baddeleyite-type hafnium(IV) oxide, Sn–Cu defect pair (Sn_Hf–Cuᵢ), in its lowest form at each charge; HSE06 (remark: not checked against measurements); lowest eigenvalue of the elastic dipole tensor in charge state -1, with the Fermi level at the VBM (positive for lattice expansion) 20.2 eV; middle eigenvalue of the elastic dipole tensor, charge state -1, E_F at the valence band maximum (positive for lattice expansion) 27.1 eV; maximum eigenvalue of the elastic dipole tensor P_ij for q = -1 and E_F = E_VBM (positive = expansive) 28.2 eV
cubic yttrium sesquioxide (Ia-3), interstitial Be (Beᵢ), in the lowest form on its migration path; HSE06 (remark: a rival form or path lies close; not checked against measurements); lowest eigenvalue of the elastic dipole tensor in charge state +2, with the Fermi level at the VBM (positive for lattice expansion) 4.4 eV; middle eigenvalue of the elastic dipole tensor, charge state +2, E_F at the valence band maximum (positive for lattice expansion) 7.7 eV; maximum eigenvalue of the elastic dipole tensor P_ij for q = +2 and E_F = E_VBM (positive = expansive) 9.3 eV
wurtzite GaN (P63mc), Sc on Ga's site next to a vacancy of Ga, in its lowest form at each charge; DD-r2SCAN (remark: not checked against measurements); lowest eigenvalue of the elastic dipole tensor in charge state -1, with the Fermi level at the VBM (positive for lattice expansion) 6.7 eV; middle eigenvalue of the elastic dipole tensor, charge state -1, E_F at the valence band maximum (positive for lattice expansion) 12.0 eV; maximum eigenvalue of the elastic dipole tensor P_ij for q = -1 and E_F = E_VBM (positive = expansive) 13.3 eV
beta-Ga2O3 (C2/m), Mg on Ga's site next to Si on Ga's site, in its lowest form at each charge; DD-r2SCAN (remark: not checked against measurements); minimum principal component of the elastic dipole tensor for q = 0 (positive = expansive) -4.4 eV; middle principal value of the elastic dipole tensor P_ij at q = 0 (positive = expands the crystal) -2.2 eV; largest principal value of the elastic dipole tensor in charge state 0 (positive for lattice expansion) -0.6 eV